DFT results

compound & method & excess volume divided by interface area, δV [Å] \\
\hline
asymmetric 33.6° grain boundary (-2 -13 5)/(-3 -3 2) (Σ33) in fcc Au & r2SCAN & 0.38 \\